Simulation summary

[PET-MAD-S 1.6 (machine-learned potential)] CNTi2 (R-3m, No. 166), -1.6% uniaxial strain parallel to [0001]: total energy per atom referenced to zero strain = 2.940 meV/atom, tension-positive uniaxial stress = -5.877 GPa